Q: What does LAK on r2SCAN geometries give for a Ga atom (neighbours O at 1.92, 1.96, 1.98 and 2.01 Å; nearest metal Ga at 2.91 Å; 2.07 Å from the defect) with the most spin in its sphere at an O vacancy holding one H (charge 0; as H on metal; the missing O was bonded to 2 Ga; nearest metals Ga at 1.7 Å, Ga at 2.1 Å, Ga at 2.7 Å, Zn at 2.8 Å and Zn at 3.1 Å) in amorphous In-Ga-Zn oxide (In:Ga:Zn = 1:4:1) (remark: not checked against measurements; a learned potential made the glass; it may ionize in a larger cell; the isotropic part lacks core polarization; this form is never the stable one in HSE06)?
A: The isotropic ⁶⁹Ga hyperfine coupling is 1554 MHz, the principal ⁶⁹Ga hyperfine value (smallest in size) is 1498 MHz, the principal ⁶⁹Ga hyperfine value (middle in size) is 1499 MHz and the principal ⁶⁹Ga hyperfine value (largest in size) is 1666 MHz.

Task: estimate the r²SCAN result for a Ga atom (neighbours O at 1.80, 1.83, 1.88 and 1.89 Å; nearest metal Ga at 3.07 Å; 4.41 Å from the defect) at an O vacancy with one H 2.3 Å away (charge 0; as H on metal; the missing O was bonded to 3 Ga; the metals nearest to the vacant site are Ga at 1.6 Å, Ga at 1.7 Å, Ga at 1.9 Å, Zn at 3.2 Å and Ga at 3.3 Å) in amorphous Ga-Zn oxide (Ga:Zn = 5:1) (remark: not checked against measurements; a learned potential made the glass; this method's Ga and In couplings were 30 to 70% too small in two measured radicals; the isotropic part lacks core polarization; this form is never the stable one in HSE06).
Answer: isotropic ⁶⁹Ga hyperfine coupling 213 MHz, principal ⁶⁹Ga hyperfine value (smallest in size) 205 MHz, principal ⁶⁹Ga hyperfine value (middle in size) 205 MHz and principal ⁶⁹Ga hyperfine value (largest in size) 229 MHz

Q: What does HSE06 on r2SCAN geometries give for a Ga atom (neighbours O at 1.82, 1.84, 1.85 and 1.88 Å; nearest metal Zn at 2.98 Å; 4.24 Å from the defect) at an O vacancy with one H 2.7 Å away (charge 0; as H on metal; the missing O was bonded to 1 In, 1 Ga and 2 Zn; the metals nearest to the vacant site are Ga at 1.7 Å, In at 2.0 Å, Zn at 2.8 Å, Zn at 3.0 Å and Zn at 3.0 Å) in amorphous phase of In-Ga-Zn-O with 3:1:2 cation stoichiometry (remark: not checked against measurements; a learned potential made the glass; it may ionize in a larger cell; this method's Ga and In couplings were 30 to 70% too small in two measured radicals; the isotropic part lacks core polarization; this form is never the stable one in HSE06)?
A: The isotropic ⁶⁹Ga hyperfine coupling is 36.4 MHz, the principal ⁶⁹Ga hyperfine value (smallest in size) is 34.7 MHz, the principal ⁶⁹Ga hyperfine value (middle in size) is 35.3 MHz and the principal ⁶⁹Ga hyperfine value (largest in size) is 39.1 MHz.